Calculations on a (100) slab of tetragonal LaCu$_{2}$Sn$_{2}$ [P4/nmm] (film thickness 9.0 Å) with r2SCAN (remark: doubtful: it includes the strain energy of another functional's geometry) yield a surface energy of 1.03 J m-2.
Calculations on a (110) slab of tetragonal TiNbRu$_{2}$ [P4/mmm] (film thickness 6.5 Å) with PBE yield a surface energy of 2.29 J m-2.
Calculations on the (11-20) surface of LaAgCu [P-6m2] (11.5 Å film) with PBE yield a surface energy of 0.99 J m-2.
Calculations on the (110) surface of AuGaAl [P4mm] (8.6 Å film) with PBEsol yield a surface energy of 0.81 J m-2.
Calculations on a (11$\bar{2}$0) slab of trigonal CdHgSTe [P3m1] (film thickness 8.7 Å) with SevenNet-l3i5 (machine-learned potential) yield a surface energy of 0.06 J m-2.
With SCAN, we obtain for a (11$\bar{2}$0) slab of rhombohedral GaBAs$_{2}$ [R3m] (film thickness 7.4 Å) (remark: doubtful: it includes the strain energy of another functional's geometry) a surface energy of 0.58 J m-2.
Calculations on a (11$\bar{2}$0) slab of trigonal In$_{2}$GaN$_{2}$As [P3m1] (film thickness 7.2 Å) with PBE+D3(BJ) (remark: doubtful: it includes the strain energy of another functional's geometry) yield a surface energy of 0.68 J m-2.
With LDA, we obtain for a (11$\bar{2}$0) slab of trigonal AgInSn [P3m1] (film thickness 8.7 Å) (remark: doubtful: it includes the strain energy of another functional's geometry) a surface energy of 0.58 J m-2.
With PBEsol, we obtain for the (11-20) surface of GeSiC [P3m1] (10.0 Å film) (remark: doubtful: it includes the strain energy of another functional's geometry) a surface energy of 0.85 J m-2.
With PBEsol, we obtain for a (001) slab of orthorhombic WMo$_{2}$ [Fmmm] (film thickness 13.3 Å) a surface energy of 3.14 J m-2.
Calculations on a (100) slab of orthorhombic Pt$_{2}$InAs [Pmn2$_{1}$] (film thickness 5.6 Å) with MACE-MPA-0 (machine-learned potential) yield a surface energy of 0.94 J m-2.
With PBE, we obtain for the (10-10) surface of TiS [P63/mmc] (5.6 Å film) (remark: doubtful: it includes the strain energy of another functional's geometry) a surface energy of 1.00 J m-2.
Calculations on a (001) slab of cubic iron [Fm$\bar{3}$m] (film thickness 13.6 Å) with EAM (force field) yield a surface energy of 1.57 J m-2. Measurements on Fe (Im-3m) find a mean surface energy of 1.95 J/m².
Calculations on a (0001) slab of tellurium-I (film thickness 9.9 Å) with WC (remark: doubtful: it includes the strain energy of another functional's geometry) yield a surface energy of 0.37 J m-2.
Calculations on the (110) surface of HgTe [F-43m] (6.9 Å film) with PET-OMat-S (machine-learned potential) yield a surface energy of 0.12 J m-2.
Calculations on a (10$\bar{1}$0) slab of rhombohedral WTeO$_{6}$ [R$\bar{3}$] (film thickness 5.9 Å) with PET-OMAD-S (machine-learned potential) yield a surface energy of 0.73 J m-2.
With PET-OMAD-S (machine-learned potential), we obtain for a (110) slab of tetragonal ordered Ta$_{0.5}$Nb$_{0.5}$C [P4/mmm] (film thickness 4.5 Å) a surface energy of 1.71 J m-2.
Calculations on a (100) slab of orthorhombic CdSb$_{2}$ [Pna2$_{1}$] (film thickness 5.7 Å) with r2SCAN yield a surface energy of 0.26 J m-2.
Calculations on the (001) surface of NaO3Br [P213] (10.0 Å film) with PBEsol yield a surface energy of 0.19 J m-2.
Calculations on a (001) slab of cubic indium [Im$\bar{3}$m] (film thickness 9.5 Å) with PET-OMat-S (machine-learned potential) yield a surface energy of 0.37 J m-2. When In (phase not stated) is measured, the mean surface energy is 0.674 J/m² (high temperature, printed temperature unit doubtful).
With PBEsol+D3, we obtain for the (010) surface of SnSiO4 [P21/c] (9.1 Å film) (remark: doubtful: it includes the strain energy of another functional's geometry) a surface energy of 1.52 J m-2.
Calculations on a (010) slab of orthorhombic HfZrNbN$_{3}$ [Imm2] (film thickness 4.5 Å) with PBEsol yield a surface energy of 1.61 J m-2.
With SCAN, we obtain for a (110) slab of tetragonal ordered Sc$_{0.5}$Al$_{0.5}$N [P4/mmm] (film thickness 4.3 Å) (remark: doubtful: it includes the strain energy of another functional's geometry) a surface energy of 1.20 J m-2.
With PBEsol, we obtain for a (110) slab of chalcopyrite zinc silicon arsenide [I$\bar{4}$2d] (film thickness 4.0 Å) a surface energy of 0.64 J m-2.